Mo2Mn4Zn5Al2B2 (Cmmm), double counting: fixed, kelvin: 600 / r2SCAN+DMFT at 600 K with a fixed double counting, paramagnetic / DMFT gap in the paramagnetic phase 0.0 eV / largest long-lived local moment along one axis in paramagnetic DMFT 3.12 μB / largest instantaneous local magnetic moment along one axis from DMFT 3.34 μB